DFT results

Within HISS, Os_Si in low quartz (SiO₂) (μ_tot(q = +1) = 1 μB, μ_tot(q = 0) = 0 μB) (remark: the spin is unsure; such barriers missed their lab check, and real ones can be far lower) is found to have a ΔE_b for h⁺ capture (Marcus), initial charge state 0 of 1.23 eV.
the abstraction PtF₆(g) + H(g) → PtF₅(g) + HF(g) was studied in ωB97X-D3(BJ), where its Hirshfeld partial charge on the Pt atom of the first product equals 1.01 e, its H–F internuclear separation for the new bond in the second-listed product equals 0.93 angstrom and its MBO(H–F) for the new bond in the second product equals 0.97.
ScCp2Cl* + Al(CH₃)₃* → ScCp2* + Al(CH₃)₃Cl* on the Al/Sc-terminated Al₃Sc(111) surface was studied in r²SCAN+rVV10//rev-vdW-DF2 (remark: the same calculation in rev-vdW-DF2 missed its lab check; a lower path, on which other bonds change too, may exist; only an estimate, as no saddle converged), where its energy barrier measured from the isolated adsorbed reactants equals 0.69 eV.
an isolated pair of neutral Ge and Ag atoms (lowest electronic state found, classical scattering by the repulsive part of the potential, by centre-of-mass energy) was studied in scalar-relativistic Hartree-Fock (remark: not checked against measurements), where its σ_MT(E = 100 eV) equals 4.44 Å², its σ_MT(E = 300 eV) equals 2.89 Å², its σ_MT(E = 1000 eV) equals 1.56 Å² and its σ_MT(E = 3000 eV) equals 0.827 Å².
Within rev-vdW-DF2//r²SCAN+rVV10, the reaction HF(g) → HF(surface, split or whole) on initially bare amorphous HfO2, after adsorbing 5.0 HF per nm² (1.20 nm² cell) (remark: not checked against measurements; a rebuilt layer, which a real surface needn't reach; one patch of a glass that a learned potential made) is found to have a mean energy of reaction for building up this coverage from zero of -1.68 eV and an average reaction energy from 2.5 per nm² to this coverage of -1.39 eV.
Within DFT-r2SCAN, polar Pca2₁ Hf₀.₅Zr₀.₅O₂ containing Ca on 6.25% of cation sites together with compensating O-site vacancies on 3.12% of O sites ((001)-oriented film at -2% biaxial strain, single Hf₁₅Zr₁₅Ca₂O₆₂ special quasirandom structure) (remark: not checked against measurements) is found to have a cell length a of 5.167 angstrom, a unit-cell parameter b of 4.955 angstrom and a c-axis lattice constant of 5.187 angstrom.
Within DFT-HSE06, H migration by the interstitial mechanism in 4H-SiC in P63mc (path: the lowest for long-range travel within one plane, charge +1) (remark: a rival form or path lies close; not checked against measurements) is found to have an activation volume for migration (positive when the barrier increases with pressure) of -0.8 Å^3, a strain derivative of the migration barrier for biaxial strain in the (001) plane (tensile positive) of 39 meV/%, a minimum strain derivative of the migration barrier over orientations, uniaxial stress along [100] (tensile strain positive) of -10 meV/% and an upper limit over orientations of the slope of hopping barrier versus tensile strain, uniaxial loading along [100] of 67 meV/%.
rutile-structured TiO₂ with 2 neodymium substituted for titanium and 1 missing oxygen atom per 8 formula units (lowest-energy configuration found, zero stress, space group P1) was studied in r²SCAN+rVV10 (remark: not checked against measurements; the rutile cell is partly reconstructed), where its ⟨Ti–X⟩ bond length equals 1.895 angstrom, its shortest nearest-neighbour bond length at Ti sites equals 1.732 angstrom, its effective coordination number of Ti equals 4.8, its maximum displacement d_max of Ti from its ideal site equals 0.71 angstrom, its ⟨Nd–X⟩ bond length equals 2.377 angstrom and its shortest nearest-neighbour bond length at Nd sites equals 2.275 angstrom.
The reaction N-H* + SiH3(NSi2H6) → N-SiH2(NSi2H6)* + H2 on amorphous Si3N4 with 4.3 NH2 and 4.3 NH per nm² (1.16 nm² cell, gas at 10 Pa) was studied in transition-state theory on rev-vdW-DF2//r²SCAN+rVV10 (remark: not checked against measurements; its edge-sharing tetrahedra may be unusually reactive; one patch of a glass that a learned potential made; the slab has a lower form; with estimated vibrations), where its decadic logarithm of the rate constant for release of the gaseous product from the surface in s⁻¹ at 250 °C equals 12.7.
the gas-phase dissociative ionization e⁻ + MoCpF2 → MoCpF⁺ + F + 2 e⁻ was studied in r²SCAN-D4//ωB97X-D3(BJ) (remark: not checked against measurements; a ground state's spin is unsure), where its thermochemical threshold E_th(0 K) equals 11.50 eV.
Within r²SCAN ΔSCF on r²SCAN+rVV10 geometries, a C atom (bonded to 2 H, C and Ga, and to Ru of the surface; one of 3 alike) of intact adsorbed GaEt3 on pristine ruthenium (0001) substrate (adsorption density 0.99 nm⁻²) (remark: its lab check passed, but had no case like this; at best metastable, as a reacted form is lower) is found to have a C 1s core-level binding energy (CLBE, Fermi-level reference, aligned to one measured peak) of 283.51 eV.
The etch step *IrF3 + *F → IrF4(g) (the Ir is an adatom, and takes F from the terrace) on Ir(111) whose terrace holds 1.0 F atoms per nm² (in-plane supercell area: 1.02 nm2) was studied in RPBE//r²SCAN+rVV10 (remark: not checked against measurements; a higher saddle may lie on the way; a structure isn't fully relaxed), where its activation energy equals 0.84 eV and its reverse activation energy from the adsorbed products equals 0.22 eV.
an isolated neutral In–Xe atom pair (lowest state found, E(AB) − E(A) − E(B)) was studied in scalar-relativistic CCSD(T) (remark: not checked against measurements), where its V(r = 1.2 Å) equals 134.8 eV, its V(r = 1.3 Å) equals 91.57 eV, its V(r = 1.4 Å) equals 63.55 eV, its V(r = 1.5 Å) equals 44.80 eV, its V(r = 1.6 Å) equals 31.91 eV and its V(r = 1.8 Å) equals 16.49 eV.
Within r²SCAN-D4//ωB97X-D3(BJ), the electron-attachment-induced cleavage of vapor-phase SnH₃Br into neutral SnH₂Br and the atomic hydrogen anion (remark: not checked against measurements) is found to have a thermochemical threshold E_th(0 K) of 2.31 eV.
The reaction Si4H10(g) → Si2H5* + Si2H5* (dissociative adsorption) at two neighbouring rebonded atoms at a step's foot (bare Si and bare Si) on otherwise H-passivated Si(001)-2×1 surface with rebonded SB steps (4.73 nm² simulation cell) was studied in r²SCAN+rVV10, where its newly formed Si–Si bond length in the product (shorter of two) equals 2.34 angstrom and its newly formed Si–Si bond length in the product (longer of two) equals 2.36 angstrom.
Sn migration by the vacancy mechanism in Ta2N in P-31m (on Ta's site, paired with a vacancy of Ta) was studied in DFT-r2SCAN (remark: this method missed its lab check), where its Q at fixed vacancy concentration equals 3.37 eV.
Within rev-vdW-DF2, one Si atom adsorbed on the Ta-terminated side of a clean θ-TaN(0001) slab (remark: not checked against measurements) is found to have a ΔE_ads from the free atom (negative = exothermic) of -5.420 eV.
Within LDA on r²SCAN+rVV10 geometries, a shorted capacitor of wurtzite Al0.67Sc0.33N (0001) between N-ended VN(111) electrodes (8 cation planes thick, ordered alloy with zigzag chains of the rarer cation, rock-salt VN strained to fit the film, abrupt single-domain model) (remark: not checked against measurements; an electrode reconstructed; sensitive to spin) is found to have an out-of-plane electric field E_z inside the film (negative if antiparallel to P) of -0.3 MV/cm.
A Ga atom (neighbours O at 1.82, 1.84 and 1.87 Å; nearest metal Zn at 3.10 Å; 1.91 Å from the defect) with the most spin in its sphere at an O vacancy (charge +1; the missing O was bonded to 2 In and 2 Ga; nearest metals Ga at 1.9 Å, In at 2.3 Å, Ga at 2.5 Å, In at 2.8 Å and In at 3.6 Å) in In-Ga-Zn oxide (amorphous, 2:3:1 metal atomic ratio) was studied in LAK on r²SCAN geometries (remark: a learned potential made the glass; it may ionize in a larger cell; this form is never the stable one in HSE06), where its s-orbital spin population in the atom's PAW sphere equals 0.093 electrons, its atomic p spin population (PAW sphere) equals 0.099 electrons and its d-orbital spin population in the atom's PAW sphere equals 0.004 electrons.
gaseous NbF5(PH3) (name: pentafluoro(phosphine)niobium) was studied in ωB97M-V//ωB97X-D3(BJ) (remark: DFT may falsely share the charge between the ion's pieces), where its energy change on geometry relaxation after vertical ionization of the neutral (cation breaks into loosely associated fragments) equals -2.08 eV.
Within PBE0-D3(BJ)//ωB97X-D3(BJ), dissociative electron capture by gaseous MgBr(NH₂) to form the MgBr⁻ anion and neutral NH₂ (remark: not checked against measurements) is found to have a thermochemical threshold E_th(0 K) of 1.74 eV.
Within DFT-r2SCAN, an In atom (bonded to 5 O; to 6 O without the defect; 2.73 Å from the defect) at an O vacancy (charge +2; the missing O was bonded to 3 In and 2 Zn; nearest metals In at 2.0 Å, In at 2.4 Å, Zn at 2.5 Å, Zn at 2.7 Å and In at 2.7 Å) in amorphous indium-zinc oxide (1:1 In:Zn) (remark: such values missed their lab check, which had only other elements; a learned potential made the glass) is found to have a quadrupole coupling constant C_Q of ¹¹⁵In of -212 MHz and an EFG tensor asymmetry of 0.75.
A Ga atom (with a share of the trapped electrons; neighbours O at 1.82, 1.87 and 1.94 Å; nearest metal In at 2.57 Å; 2.69 Å from the defect) at an O vacancy holding one H (charge -1; as H on metal; the missing O was bonded to 1 In, 1 Ga and 2 Zn; nearest metals Zn at 1.9 Å, Zn at 2.1 Å, In at 2.7 Å, Ga at 2.7 Å and Zn at 3.1 Å) in InGaZnO₄ in the amorphous state was studied in HSE06 ΔSCF on r²SCAN geometries (remark: not checked against measurements; a learned potential made the glass; metals trap two of the electrons, and in HSE06 such forms are almost never as stable as charge +1; without the cell's charged background, about 0.2 eV higher per unit of positive charge), where its Ga 2p binding energy relative to the average for gallium in the defect-free film equals -0.70 eV.
Sc_In in cubic In₂O₃ (indium site of C2 point symmetry, uncharged defect) was studied in r²SCAN + T-matrix and Boltzmann transport (remark: this method missed its lab check), where its 300 K lattice thermal conductivity at a defect density of 1E17 cm-3 equals 13.4 W/(m K), its lattice thermal conductivity (LTC) with 1 × 10^18 defects/cm^3 at T = 300 K equals 13.4 W/(m K), its lattice heat conductivity for 1 × 10¹⁹ defects per cubic centimeter at 300 K equals 13.4 W/(m K), its lattice thermal conductivity κ_L (300 K, 1e20 defects/cm³) equals 13.0 W/(m K) and its lattice part of the thermal conductivity at 300 K with 1 × 10²¹ defects per cm³ equals 10.8 W/(m K).
an adsorbed Ru monomer on N-modified Cu(100) (¼ ML N) was studied in DFT-PBEsol (remark: not checked against measurements; the added element's arrangement is assumed), where its lowest hopping diffusion barrier equals 0.910 eV.
Within optB88-vdW//rev-vdW-DF2, a (010) slab of ScSi in Cmcm, No. 63 (outer planes as cut: Si/Sc/Sc/Si at depths of 0.0/0.6/2.8/3.3 Å, axes: 4.0 × 9.9 × 3.7 Å) (remark: not checked against measurements) is found to have a specific surface energy of 1.68 J m-2.
CH2CCHC(CH2)O adsorbed on Mo(111) was studied in RPBE//rev-vdW-DF2 (remark: the same calculation in rev-vdW-DF2 missed its lab check), where its ΔE_form with CH₄, H₂O and H₂ gases as the energy reference equals 5.26 eV.
the dissociative attachment of a free electron to RuH₂F₂ (gas phase, products RuHF₂⁻ and H) was studied in ωB97M-V//ωB97X-D3(BJ) (remark: not checked against measurements), where its thermochemical threshold E_th(0 K) equals 0.35 eV.
Within PBE0-D3(BJ), the gas-phase reaction Ge(iPr)Cl3 → GeHCl3 + propene (remark: not checked against measurements) is found to have a ΔrH(298 K) of 145.6 kJ/mol and a reaction entropy ΔS_r (298 K, 1 bar) of 167 J/(mol K).
Within r²SCAN + spin-orbit coupling + Boltzmann transport with a constant mean free path, LaPdIn₂ in Cmcm, No. 63 (crystal structure from r2SCAN, cell edges a, c, b in order of increasing length) (remark: not checked against measurements) is found to have an orbital MR (B ⊥ I, Bλ = 100 T nm, three-axis average) of 1.8 %, an orbital MR (B ⊥ I, Bλ = 1000 T nm, three-axis average) of 47 %, an orbital Δρ/ρ (B ∥ I, three-axis average, Bℓ = 100 T nm) of 0.74 % and an orbital Δρ/ρ (B ∥ I, three-axis average, Bℓ = 1000 T nm) of 15 %.
Within DFT-r2SCAN, V_O in alpha-Al₂O₃ in R-3c, No. 167 (charge state -2) (remark: leaves out electrons in basins with no nucleus) is found to have a Q_Al (Bader, single atom at r = 1.1 Å from the defect centre) of 2.06 e, a Q_Al (Bader, single atom at r = 1.8 Å from the defect centre) of 2.45 e, a Q_Al (Bader, single atom at r = 1.9 Å from the defect centre) of 1.24 e, a Q_Al (Bader, single atom at r = 2.0 Å from the defect centre) of 2.24 e, an avg. Bader charge (2 O sites, 2.6 Å from defect center) of -1.69 e and an avg. Bader charge (4 O sites, 2.7 Å from defect center) of -1.69 e.
the gas-phase dissociative electron attachment e⁻ + SnEt2Cl2 → SnEtCl2 + C2H5⁻ was studied in PBE0-D3(BJ)//ωB97X-D3(BJ) (remark: not checked against measurements), where its thermochemical threshold E_th(0 K) equals 2.95 eV.